Formula; Symmetry; System; Method; Remark; Result
Nb2SC MAX phase; -; -; PBEsol; -; density of states within about 0.2 eV of the Fermi level 0.408 states/eV per atom
NaTl-type LiCd; Fd-3m; (111) surface, 7.8 Å film; PBE; -; density of states within about 0.2 eV of the Fermi level 0.372 states/eV per atom
delta′-niobium mononitride (10-10); -; t_film = 5.1 Å; PBEsol; -; density of states within about 0.2 eV of the Fermi level 0.784 states/eV per atom
face-centered cubic elemental tin (111); -; t_film = 8.4 Å; WC; -; density of states within about 0.2 eV of the Fermi level 0.589 states/eV per atom
NbVN2 (11-20); #187; t_film = 5.7 Å; PBEsol; -; density of states within about 0.2 eV of the Fermi level 0.831 states/eV per atom
Ti2CrN3 (001); #71; t_film = 8.8 Å; r2SCAN; -; "density of states within about 0.2 eV of the Fermi level 0.333 states/eV per atom; spin polarisation near the Fermi level -4.84 %; largest spin moment on one atom 2.175 μB"
Ru3Ni; #47; -; PBEsol; -; "density of states within about 0.2 eV of the Fermi level 1.208 states/eV per atom; mean Fermi velocity 3.789 10⁵ m/s"
η-AuSn4; Ccce; (110) surface, 8.7 Å film; PBEsol; doubtful; density of states within about 0.2 eV of the Fermi level 0.475 states/eV per atom
CuIn2; C2/m; (010) surface, 7.1 Å film; LDA; doubtful; density of states within about 0.2 eV of the Fermi level 0.376 states/eV per atom
FeCoNi; I4mm; (100) surface, 3.7 Å film; LDA; -; "density of states within about 0.2 eV of the Fermi level 1.319 states/eV per atom; spin polarisation near the Fermi level -75.44 %; largest spin moment on one atom 2.958 μB"
CuNiAl (100); #107; t_film = 5.9 Å; PBEsol; doubtful; density of states within about 0.2 eV of the Fermi level 0.507 states/eV per atom
ordered MnSe0.5Te0.5; #99; sheet, 1-layer slab; LDA; -; "density of states within about 0.2 eV of the Fermi level 0.597 states/eV per atom; spin polarisation near the Fermi level 45.35 %; largest spin moment on one atom 1.539 μB"
NaBa3N; P63/mmc; (11-20) surface, 8.3 Å film; PBEsol; -; density of states within about 0.2 eV of the Fermi level 1.023 states/eV per atom
ordered In0.5Ga0.5O; #156; sheet, 4 monolayers; PBE+D3(BJ); -; density of states within about 0.2 eV of the Fermi level 0.125 states/eV per atom
beta-cobalt monoaluminide (110); -; t_film = 6.0 Å; PW91; -; density of states within about 0.2 eV of the Fermi level 0.838 states/eV per atom
fluorite-type PtAl2; Fm-3m; -; PBE; -; "density of states within about 0.2 eV of the Fermi level 0.394 states/eV per atom; mean Fermi velocity 9.862 10⁵ m/s"